Within r2SCAN+rVV10, the reaction [C6H5N]H* + Hf(NMe2)4 → [C6H5N]Hf(NMe2)3* + HNMe2 (Hf(NMe2)4 = tetrakis(dimethylamido)hafnium) at a full inhibitor layer of aniline (bound by aniline + OH* → C6H6N* + H2O; 3.6 per nm²) on wurtzite CoO(0001) with 5.7 bridging OH per nm² (a model of cobalt's native oxide) (1.40 nm² cell) (remark: not checked against measurements) is found to have an energy of the transition state with respect to the separated reactants of 1.70 eV, a barrier height measured from the adsorbed state of 2.51 eV, a reaction energy with the products still adsorbed, referenced to the separated reactants of 1.59 eV and an energy of the separated products relative to the separated reactants of 1.32 eV.
The reaction MoCl5 → MoCl4* + Cl* at a full inhibitor layer of trichloro(propyl)silane (bound by Si(nPr)Cl3 → SiC3H7* + 3 Cl*; 2.0 per nm²), less one molecule per cell, on clean Mo(110) surface (lateral cell area: 1.54 nm²) was studied in optB88-vdW//r2SCAN+rVV10 (remark: not checked against measurements; an unconfirmed saddle; the inhibitors move aside, over an unknown barrier; the reference layer relaxed to a lower form), where its energy of the transition state with respect to the separated reactants equals -4.54 eV and its barrier height measured from the adsorbed state equals 0.28 eV.
Within optB88-vdW//r2SCAN+rVV10, the reaction Mo(CO)6 → MoC6O6(NH2)* (in which the surface's Si-N bond parts, with what it took from the surface in brackets) at a full inhibitor layer of CF3COOH (bound by CF3COOH + NH2* → C2O2F3* + NH3; 3.4 per nm²) on amorphous Si3N4 surface with 4.3 NH2 nm⁻² and 4.3 NH nm⁻² (lateral cell area: 1.16 nm²) (remark: not checked against measurements; its edge-sharing tetrahedra may be unusually reactive; one patch of a glass that a learned potential made; the slab has a lower form) is found to have an energy of the transition state with respect to the separated reactants of 1.56 eV, a barrier height measured from the adsorbed state of 2.35 eV, a shift of the transition-state energy by the inhibitor, inhibited less uninhibited surface, each at its best site of 0.66 eV and a reaction energy with the products still adsorbed, referenced to the separated reactants of -0.25 eV.
Within optB88-vdW//r2SCAN+rVV10, the reaction O-H* + HfCpCl3 → O-HfCl3* + CpH (HfCpCl3 = trichloro(cyclopentadienyl)hafnium) at a full inhibitor layer of bis(dimethylamino)dimethylsilane (bound by SiMe2(NMe2)2 + H* → SiC4H12N* + C2H7N; 1.7 per nm²) on amorphous HfO2 with 6.7 OH per 100 Å² of surface (lateral cell area: 1.19 nm²) (remark: not checked against measurements; one patch of a glass that a learned potential made) is found to have an energy of the transition state with respect to the separated reactants of 0.56 eV, a barrier height measured from the adsorbed state of 1.29 eV, a shift of the transition-state energy by the inhibitor, inhibited less uninhibited surface, each at its best site of 1.72 eV, a reaction energy with the products still adsorbed, referenced to the separated reactants of -1.08 eV and an energy of the separated products relative to the separated reactants of -0.37 eV.
The reaction MoCl5 → MoCl4* + Cl* at a full inhibitor layer of trimethoxy(propyl)silane (bound by Si(nPr)(OMe)3 → SiC6H15O3* + ½ H2; 1.9 per nm²), less one molecule per cell, on clean Ru(0001) surface (lateral cell area: 1.57 nm²) was studied in optB88-vdW//r2SCAN+rVV10 (remark: not checked against measurements), where its energy of the transition state with respect to the separated reactants equals -5.28 eV, its barrier height measured from the adsorbed state equals 0.13 eV and its shift of the transition-state energy by the inhibitor, inhibited less uninhibited surface, each at its best site equals -0.32 eV.
Within optB88-vdW//r2SCAN+rVV10, the reaction O-H* + Mo(NMe2)4 → O-Mo(NMe2)3* + HNMe2 (Mo(NMe2)4 = tetrakis(dimethylamido)molybdenum) at a full inhibitor layer of bis(dimethylamino)dimethylsilane (bound by SiMe2(NMe2)2 + H* → SiC4H12N* + C2H7N; 1.8 per nm²) on amorphous Al2O3 with 7.2 OH per 100 Å² of surface (lateral cell area: 1.11 nm²) (remark: not checked against measurements; from a constrained structure, not a true saddle; one patch of a glass that a learned potential made; the slab has a lower form) is found to have an energy of the transition state with respect to the separated reactants of 0.38 eV, a barrier height measured from the adsorbed state of 1.22 eV and a shift of the transition-state energy by the inhibitor, inhibited less uninhibited surface, each at its best site of 1.61 eV.
Within optB88-vdW//r2SCAN+rVV10, the reaction Ru(EtCp)2 → Ru(EtCp)* + EtCp* (Ru(EtCp)2 = bis(ethylcyclopentadienyl)ruthenium) at a full inhibitor layer of butanethiol (bound by BuSH → C4H9S* + ½ H2; 6.1 per nm²) on bare Cu(111) (1.48 nm² cell) (remark: not checked against measurements; a surface atom is drawn up, over an unknown barrier; from a constrained structure, not a true saddle; its electronic state is in doubt) is found to have an energy of the transition state with respect to the separated reactants of 3.76 eV, a barrier height measured from the adsorbed state of 4.40 eV and a shift of the transition-state energy by the inhibitor, inhibited less uninhibited surface, each at its best site of 3.98 eV.
Within optB88-vdW//r2SCAN+rVV10, the reaction Ru(EtCp)2 → Ru(EtCp)* + EtCp* (Ru(EtCp)2 = bis(ethylcyclopentadienyl)ruthenium) at a full inhibitor layer of butanethiol (bound by BuSH → C4H9* + S* + ½ H2; 2.7 per nm²) on bare W(110) (1.48 nm² cell) (remark: not checked against measurements; a structure isn't fully relaxed; from a constrained structure, not a true saddle; the inhibitors move aside, over an unknown barrier) is found to have an energy of the transition state with respect to the separated reactants of 3.19 eV, a barrier height measured from the adsorbed state of 4.31 eV and a shift of the transition-state energy by the inhibitor, inhibited less uninhibited surface, each at its best site of 5.95 eV.